Computed values

Formula & Symmetry & Functional & Remark & Result \\
\hline
ScRh3B & Pm-3m & r2SCAN & doubtful: the average over energy may be far from the value at the Fermi level itself, and can even change the other way & electronic density of states near the Fermi level (within about 0.2 eV) 0.621 states/eV per atom \\
tetragonal Br6 K1 Rb1 Se1 & P4_2/mmc, no. 131 & PBE & doubtful & hole effective mass mh* harmonically averaged over directions 1.210 mₑ \\